DFT results

| Crystal | Space group | Theory | Remark | Result |
|---|---|---|---|---|
| YCo4B4 | P4_2/nmc | r2SCAN | the magnetic order is undecided | maximum local magnetic moment 0.79 Bohr magnetons; μ0M 0.00 T; unsigned degree of spin polarisation at EF 0.00 %; energetic preference for ferromagnetism over the lowest-lying alternative ordering -2 meV per magnetic atom |
| Nb6Co16Ge7 | Fm-3m | r2SCAN | - | maximum local magnetic moment 1.38 Bohr magnetons; μ0M 0.00 T; unsigned degree of spin polarisation at EF 0.00 %; energetic preference for ferromagnetism over the lowest-lying alternative ordering -39 meV per magnetic atom |
| Cu3SiO4 | Cmme | r2SCAN+U | - | maximum local magnetic moment 0.68 Bohr magnetons; μ0M 0.00 T; energetic preference for ferromagnetism over the lowest-lying alternative ordering -19 meV per magnetic atom |
| zircon-type praseodymium chromate(V) | - | r2SCAN | 4f moments left out | maximum local magnetic moment 0.73 Bohr magnetons; μ0M 0.00 T; energetic preference for ferromagnetism over the lowest-lying alternative ordering -13 meV per magnetic atom |
| Bi17W3O34 | P1 | r2SCAN+U+rVV10 | the magnetic order is undecided | maximum local magnetic moment 0.34 Bohr magnetons; μ0M 0.01 T; energetic preference for ferromagnetism over the lowest-lying alternative ordering 0.0 meV per magnetic atom |
| FeCo5Ga2 | I4/mmm | r2SCAN | - | maximum local magnetic moment 3.05 Bohr magnetons; μ0M 1.38 T; unsigned degree of spin polarisation at EF 16 %; energetic preference for ferromagnetism over the lowest-lying alternative ordering 22 meV per magnetic atom |
| Zr3Co8Zn | R3m | r2SCAN | - | maximum local magnetic moment 1.57 Bohr magnetons; μ0M 0.67 T; unsigned degree of spin polarisation at EF 49 %; energetic preference for ferromagnetism over the lowest-lying alternative ordering 12 meV per magnetic atom |
| NiGeO2 | P2_1 | r2SCAN+U | - | maximum local magnetic moment 1.54 Bohr magnetons; μ0M 0.00 T; energetic preference for ferromagnetism over the lowest-lying alternative ordering -33 meV per magnetic atom |
| Ti6PtZn | Pm-3 | r2SCAN | - | maximum local magnetic moment 0.36 Bohr magnetons; μ0M 0.00 T; unsigned degree of spin polarisation at EF 0.00 %; energetic preference for ferromagnetism over the lowest-lying alternative ordering -5 meV per magnetic atom |
| Mn2FeB2 | P4/mbm | r2SCAN | - | maximum local magnetic moment 2.37 Bohr magnetons; μ0M 1.71 T; unsigned degree of spin polarisation at EF 43 %; energetic preference for ferromagnetism over the lowest-lying alternative ordering 50 meV per magnetic atom |
| TiPt5Be4 | P4/mmm | r2SCAN | - | maximum local magnetic moment 0.61 Bohr magnetons; μ0M 0.00 T; unsigned degree of spin polarisation at EF 0.00 %; energetic preference for ferromagnetism over the lowest-lying alternative ordering -5 meV per magnetic atom |
| Gd4SnSe3 | R-3m | HSE06 | the magnetic order is undecided | maximum local magnetic moment 7.16 Bohr magnetons; μ0M 1.60 T; energetic preference for ferromagnetism over the lowest-lying alternative ordering 11 meV per magnetic atom |
| Fe3Ir8 | C2/m | r2SCAN+rVV10 | - | maximum local magnetic moment 3.14 Bohr magnetons; μ0M 0.25 T; unsigned degree of spin polarisation at EF 10 %; energetic preference for ferromagnetism over the lowest-lying alternative ordering -34 meV per magnetic atom |
| Ca3LaCr2Ti2O12 | Pm | r2SCAN+U | - | maximum local magnetic moment 2.04 Bohr magnetons; μ0M 0.00 T; energetic preference for ferromagnetism over the lowest-lying alternative ordering -5 meV per magnetic atom |
| KFe2Al3Si2O10(OH)2 | P1 | r2SCAN | - | maximum local magnetic moment 3.42 Bohr magnetons; μ0M 0.00 T; energetic preference for ferromagnetism over the lowest-lying alternative ordering -5 meV per magnetic atom |
| SrV2O5 | Pmmn | HSE06 | - | maximum local magnetic moment 0.70 Bohr magnetons; μ0M 0.00 T; energetic preference for ferromagnetism over the lowest-lying alternative ordering -13 meV per magnetic atom |